[BLYP] La2Ag4ZnGa3 in P-4m2, neutral La vacancy, 30-atom cell, from the pure elements (remark: doubtful: it includes the strain energy of another functional's geometry): ΔE_f = 2.77 eV
[HSE06] BiSn3Mg4Ba2 in P-4m2, #115, neutral Bi-on-Ba antisite (Bi_Ba), 30-atom cell, μ_i = μ_i(pure element) (remark: doubtful: it includes the strain energy of another functional's geometry): ΔE_f = 3.23 eV
[PET-MAD-S 1.6 (machine-learned potential)] ordered Ta0.5Nb2.5Ir in P-4m2, #115, neutral Ir-on-Ta antisite (Ir_Ta), 32-atom cell, μ_i = μ_i(pure element): ΔE_f = -0.48 eV
[r²SCAN] VNbGe2Sb2 in P4mm, #99, neutral vanadium-on-Nb antisite, 24-atom cell, μ_i = μ_i(pure element): ΔE_f = 0.72 eV
[PBEsol] Ba3As2P in P-62m, #189, neutral H interstitial (H_i), 36-atom cell, μ_i = μ_i(pure element): ΔE_f = 0.39 eV
[HSE06] Al7Cu2Y2La in C2/m, #12, neutral native Cu interstitial (Cu_i), 36-atom cell, μ_i = μ_i(pure element) (remark: doubtful: it includes the strain energy of another functional's geometry): ΔE_f = 2.45 eV
[SCAN] ScSe in P6_3/mmc, #194, neutral Se vacancy (V_Se) (site 2 of 2), Sc-rich case, periodic cell with 32 atoms (remark: doubtful: it includes the strain energy of another functional's geometry): ΔE_f = 0.92 eV
[SevenNet-l3i5 (machine-learned potential)] Sn7Rh3 in Im-3m, #229, neutral Rh-on-Sn antisite (Rh_Sn) (7-fold site), Rh-rich case, periodic cell with 40 atoms: ΔE_f = -0.44 eV
[r²SCAN+SOC] Ru2WNbTa2 in Cmmm, #65, neutral Nb-on-Ru antisite (Nb_Ru), 24-atom cell, μ_i = μ_i(pure element): ΔE_f = 0.07 eV
[vdW-DF-C09] Zr2BiNaO6 in C2/m, #12, neutral O vacancy (V_O) (3-fold site), 30-atom cell, μ_i = μ_i(pure element) (remark: doubtful: it includes the strain energy of another functional's geometry): ΔE_f = 4.79 eV
[LDA] SnAuCu in F-43m, #216, neutral Sn-on-Au antisite (Sn_Au), 24-atom cell, μ_i = μ_i(pure element) (remark: doubtful: it includes the strain energy of another functional's geometry): ΔE_f = -0.20 eV
[PBEsol] Zn8Ni4Y in C2/m, #12, neutral Zn-on-Ni antisite (Zn_Ni), 26-atom cell, μ_i = μ_i(pure element): ΔE_f = 0.32 eV
[HSE06] Ge2BiGaTe5 in R3m, #160, neutral Ge-on-Bi antisite (Ge_Bi), 36-atom cell, μ_i = μ_i(pure element) (remark: doubtful: it includes the strain energy of another functional's geometry): ΔE_f = 0.20 eV
[optB88-vdW] CuLaBaS2Se in Cmcm, #63, neutral Se-on-S antisite (Se_S), 36-atom cell, μ_i = μ_i(pure element) (remark: doubtful: it includes the strain energy of another functional's geometry): ΔE_f = 0.59 eV
[WC] SnMnSb2O8 in Cmmm, #65, neutral O vacancy (V_O) (next to 1 Mn, 1 Sb and 1 Sn), 24-atom cell, μ_i = μ_i(pure element) (remark: not the ground state; doubtful: it includes the strain energy of another functional's geometry): ΔE_f = 2.95 eV
[r²SCAN] ZrSn2O6 in P-31m, neutral Sn vacancy, 27-atom cell, from the pure elements: ΔE_f = 11.77 eV
[PBEsol] MgZn2S2Te in P3m1, neutral Mg vacancy, 54-atom cell, from the pure elements (remark: doubtful): ΔE_f = 3.89 eV
[r²SCAN] Zn3Be2S3Se2 in R3m, #160, neutral Be vacancy (V_Be) (next to 3 S and 1 Se), 40-atom cell, μ_i = μ_i(pure element): ΔE_f = 4.04 eV
[PBEsol] GaAg3Ba4 in Pmm2, #25, neutral Ba vacancy (V_Ba) (next to 3 Ag and 4 Ga), 32-atom cell, μ_i = μ_i(pure element): ΔE_f = 1.83 eV
[r²SCAN-L] SnIrRuTi in I-4m2, #119, neutral Ir-on-Ru antisite (Ir_Ru), 32-atom cell, μ_i = μ_i(pure element) (remark: doubtful: it includes the strain energy of another functional's geometry): ΔE_f = -0.16 eV
[MACE-MPA-0 (machine-learned potential)] Rh3VLa2As4 in P-4m2, #115, neutral H interstitial (H_i), 30-atom cell, μ_i = μ_i(pure element): ΔE_f = -0.19 eV
[r²SCAN+rVV10] FeLaBa2O6 in Fm-3m, #225, neutral Ba vacancy (V_Ba), 30-atom cell, μ_i = μ_i(pure element) (remark: not the ground state; doubtful: it includes the strain energy of another functional's geometry): ΔE_f = 9.25 eV
[LDA] ordered ZnS0.625Se0.125Te0.25 in P3m1, #156, neutral Zn vacancy (V_Zn) (site 3 of 8), 48-atom cell, μ_i = μ_i(pure element) (remark: doubtful: it includes the strain energy of another functional's geometry): ΔE_f = 2.98 eV
[MACE-MPA-0 (machine-learned potential)] ordered Cd0.375Hg0.25Zn0.375S in P3m1, #156, neutral Cd-on-Zn antisite (Cd_Zn) (site 3 of 3), 48-atom cell, μ_i = μ_i(pure element): ΔE_f = 0.15 eV
[HSE06] Bi2O3 in Pbcn, #60, neutral He interstitial (He_i), Bi-rich case, periodic cell with 40 atoms (remark: doubtful: it includes the strain energy of another functional's geometry): ΔE_f = 0.76 eV
[r²SCAN] Pt3IrLa2Si4 in P-4m2, #115, neutral La-on-Pt antisite (La_Pt) (4-fold site), 40-atom cell, μ_i = μ_i(pure element): ΔE_f = 3.61 eV
[BEEF-vdW] CuAgAsO4 in I-4, #82, neutral Cu-on-Ag antisite (Cu_Ag), 28-atom cell, μ_i = μ_i(pure element): ΔE_f = -0.01 eV
[PBEsol] GaPt6Ba2Ge in R-3m, #166, neutral Ge-on-Pt antisite (Ge_Pt), 30-atom cell, μ_i = μ_i(pure element): ΔE_f = 0.54 eV
[r²SCAN] GaI2 in C2, #5, neutral I vacancy (V_I) (site 2 of 2), I-rich case, periodic cell with 48 atoms: ΔE_f = 2.11 eV
[HSE06] ordered Cd0.125Zn0.875Se0.125Te0.875 in Pm, #6, neutral Te vacancy (V_Te) (site 1 of 7), 32-atom cell, μ_i = μ_i(pure element) (remark: doubtful: it includes the strain energy of another functional's geometry): ΔE_f = 3.65 eV
[r²SCAN-L] IrFr3F6 in Fm-3m, #225, neutral Fr vacancy (V_Fr) (12-fold site), 40-atom cell, μ_i = μ_i(pure element) (remark: doubtful: it includes the strain energy of another functional's geometry): ΔE_f = 2.86 eV
[PBEsol] BiAgCaSr in F-43m, #216, neutral Bi-on-Sr antisite (Bi_Sr), 32-atom cell, μ_i = μ_i(pure element): ΔE_f = 2.18 eV